Simulation summary

Formula; Symmetry; Method; Calculated band gap [eV]
Ag₂GaBS₄; I4̄, No. 82; HSE06; 2.88